compound & symmetry & functional & result \\
\hline
Hf2ZrPtSe7Te & #6 & r²SCAN+D3(BJ) & mean distance from Zr to its 6 nearest neighbours 2.709 Å; mean distance from Pt to its 6 nearest neighbours 2.557 Å \\
Hf2ZrTiS4Se4 & #12 & r²SCAN+D3(BJ) & mean distance from Zr to its 6 nearest neighbours 2.629 Å; mean distance from Ti to its 6 nearest neighbours 2.539 Å \\
Hf2ZrTiS8 & #6 & HSE06+D3 & mean distance from Zr to its 6 nearest neighbours 2.540 Å; mean distance from Ti to its 6 nearest neighbours 2.447 Å \\
BaZrSiO5 & #15 & PBEsol & mean distance from Zr to its 6 nearest neighbours 2.103 Å \\
GeZrSnO6 & #8 & r2SCAN & mean distance from Zr to its 6 nearest neighbours 2.087 Å; mean distance from Sn to its 6 nearest neighbours 2.066 Å \\
HfZrTiS6 & #8 & r²SCAN+D3(BJ) & mean distance from Zr to its 6 nearest neighbours 2.549 Å; mean distance from Ti to its 6 nearest neighbours 2.448 Å \\
ZrMo3S4Se2Te2 & #1 & r²SCAN+D3(BJ) & mean distance from Zr to its 6 nearest neighbours 2.617 Å \\
Zr2SnSe5Te & #8 & r²SCAN+D3(BJ) & mean distance from Zr to its 6 nearest neighbours 2.719 Å \\